Calculated properties

lithium bismuthate (space group R-3) was studied in SevenNet-l3i5 (machine-learned potential), where its heat of formation equals -1.19 eV per atom.

PdCoGaAl (space group P4mm) was studied in DFT-PBEsol, where its magnetization M equals 0.12 μB per atom.

Within DFT-PBE, RbNdCoSe3 (space group Cmcm) is found to have an a-axis lattice constant of 4.202 Å, a unit cell dimension b of 15.54 Å and a c-axis lattice parameter of 11.24 Å.

Within PBE+D3(BJ), Janus SnSSe (P = 0.5 GPa) (remark: without LO-TO splitting) is found to have a highest optical phonon frequency at Γ of 307 cm⁻¹.

half-Heusler NiFeSb was studied in DFT-PBEsol (remark: not the ground state), where its lowest zone-center optical phonon frequency (negative if imaginary) equals 168.6 cm⁻¹.

CoTiCu2 (space group Pmmm) was studied in DFT-PBEsol, where its bulk modulus B_0 equals 180 GPa.

PtNiGeSi (space group Pm) (biaxially strained by +3% in the (001) plane) was studied in WC, where its calculated E_gap equals 0.00 eV.

Mg2STe (space group P3m1) was studied in PET-MAD-S 1.6+D3(BJ) (machine-learned potential) (remark: without LO-TO splitting), where its highest optical phonon frequency at Γ equals 354 cm⁻¹.